Computed values

Co1 Ir3 Ti4 in No. 139 by r2SCAN -> volume per atom 14.6 Å³/atom
H1 K1 Se1 in No. 160 by r2SCAN+rVV10 -> volume per atom 24.9 Å³/atom
V2OF5 in P1 by r2SCAN+U -> volume per atom 12.5 Å³/atom
Ac3 N6 P2 Tm1 in No. 164 by r2SCAN -> volume per atom 16.3 Å³/atom